DFT results

Formula	Symmetry	Case	Method	Remark	Result
As1 O5 Te1	C2/c, No. 15	-	r²SCAN	has imaginary modes; without LO-TO splitting	highest Γ-point phonon frequency 824 1/cm
PdSnSe4	C2/m	-	HSE06 + SOC	-	300 K conductivity-to-relaxation-time ratio (undoped) 0.0048 ×10¹⁸ per Ω m s; 600 K conductivity-to-relaxation-time ratio (undoped) 0.31 ×10¹⁸ per Ω m s; 900 K conductivity-to-relaxation-time ratio (undoped) 1.6 ×10¹⁸ per Ω m s
Ba2 O5 Se1	I4mm, No. 107	free holes	r²SCAN + SOC	The holes are so heavy that they may hop rather than move in bands, which the calculation assumes	thermopower at 900 K for a doping level of 1e+18 cm⁻³ 819 uV/K; thermopower at 900 K for a doping level of 1e+19 cm⁻³ 621 uV/K; thermopower at 900 K for a doping level of 1e+20 cm⁻³ 422 uV/K; thermopower at 900 K for a doping level of 1e+21 cm⁻³ 222 uV/K
antiperovskite Mn3RhN	Pm-3m, No. 221	-	PBEsol	-	plasma frequency per spin channel 2.2 eV; DOS at EF per spin channel 0.29 per eV per atom; EPC constant λ (each spin) 0.36; transport electron-phonon coupling constant for each spin channel 0.39